{"compound": "Nb8Lu8O31", "space_group": "P1", "method": "DFT-r2SCAN", "formation energy from the elements [eV atom⁻¹]": -3.37}